Calculated properties

Calculations on a complex of Nb replacing Zr and F in an interstitial position in monoclinic zirconium dioxide (P21/c, No. 14) (charge -1, spin 1/2, about C1 symmetry, nucleus: Nb with 7 O at 1.97 to 2.39 Å, part of the defect and with the most spin) with r2SCAN on HSE06 geometries (remark: transition-metal guests' couplings missed their lab check; the orbital term is left out, and may be large; in a test radical the isotropic part was over 25% off the all-electron value) yield a dipolar ⁹³Nb hyperfine coupling T (A∥ = A_iso + 2T) of -85.2 MHz.